DFT results

formula  symmetry  system  method  remark  result
SrAg3Si2  P6/mmm  -  SevenNet-0 (machine-learned potential)  -  bulk modulus B 77 GPa
NbTa4Mo  P3m1  -  HSE  -  D(E) averaged from about 0.2 eV below to about 0.2 eV above E_F 0.890 states/eV per atom
TiLiNO  Pmmn  -  RS-DDH  -  calculated direct band gap 2.139 eV
Ga3AgAs2Se2  P-4m2  -  HSE  -  a-axis length 4.008 angstrom; c-axis lattice parameter 12.00 angstrom; crystal density 5.385 g/cm3; average nearest-neighbor distance ⟨d_NN⟩ 2.478 angstrom; distance from selenium to the closest atom in its first coordination shell 2.454 angstrom; longest center-to-vertex distance in the Se coordination polyhedron 2.660 angstrom
Zr2Mg3  R-3m  -  DFT-LDA  -  volume 22 Å3/atom
Ga2InSb3  I-4m2  -  r²SCAN  -  softest optical mode frequency at q = 0 (negative if unstable) 51.10 cm^-1; Tr(κ_L)/3 at 300 K 14.62 W m-1 K-1; lattice contribution to the thermal conductivity normal to the c axis at 300 K 15.99 W m-1 K-1; average κ_L at 300 K (isotopically pure) 14.81 W m-1 K-1
ordered Mg0.5Zn0.5O  Pmmn  +1.5% (100) biaxial strain  DFT-LDA  -  volume 9 Å3/atom
GaNa4ICl4  C2/m  -  GGA-PBEsol  -  polycrystalline transverse sound velocity 2.011 km/s; Debye temperature Θ_D from the average sound velocity 228.2 K
NbW2VC4  Cmmm  -  GGA-PBEsol  without LO-TO splitting  maximum zone-center phonon frequency (no LO-TO splitting) 735 cm^-1
Au4Ca4AsP3  Fmm2  -  GGA-PBEsol  -  volume 21 Å3/atom
HfCdN2  I4_1/amd  -  SG4  -  calculated direct band gap 1.688 eV
ZrSc2Ba3O9  P-3m1  +4.5% (11-20) biaxial strain  GGA-PBEsol  -  softest optical mode frequency at q = 0 (negative if unstable) 57.49 cm^-1
Cs3NaAu4  Pm-3m  -  GGA-PBEsol  without LO-TO splitting  maximum zone-center phonon frequency (no LO-TO splitting) 73 cm^-1
Ti2CN  P3m1  -  N12  -  D(E) averaged from about 0.4 eV below to about 0.4 eV above E_F 0.311 states/eV per atom
FeNi2Te4  C2/m  at 2.5 GPa  r²SCAN  -  longest center-to-vertex distance in the Te coordination polyhedron 2.688 angstrom; ΔV/V_0 -2.687 %
HfSiP2  Pm  -  PET-OMAD-S (machine-learned potential)  without LO-TO splitting  maximum zone-center phonon frequency (no LO-TO splitting) 503 cm^-1
Zn4AsPN6  Cm  +1% (010) biaxial strain  HSE03  -  calculated direct band gap 3.571 eV
Zn4S2SeTe  Pm  uniaxial strain ε = +0.8% along [100]  r²SCAN  -  softest optical mode frequency at q = 0 (negative if unstable) 50.36 cm^-1; relative permittivity ε_r (electronic contribution, averaged over directions) 6.261; polarization-averaged long-wavelength refractive index 2.502
PtNb  Pmma  -  GGA-PBEsol  without LO-TO splitting  maximum zone-center phonon frequency (no LO-TO splitting) 213 cm^-1
YTiZr  P3m1  -  SevenNet-l3i5 (machine-learned potential)  -  softest optical mode frequency at q = 0 (negative if unstable) 44.13 cm^-1
GaPtHfLi  F-43m  -  r²SCAN+rVV10  -  conduction-band effective mass 1.75 m_e
ordered Ge0.5Si3.5C  R3m  -3% equibiaxial strain in (0001), other strain components zero  r²SCAN  without LO-TO splitting  maximum zone-center phonon frequency (no LO-TO splitting) 784 cm^-1
TaRhNi4  F-43m  -  HSE  -  bulk modulus B 256 GPa
Bi2Sr2O2S3  C2/m  -  PBEsol+D3(BJ)  -  calculated direct band gap 1.499 eV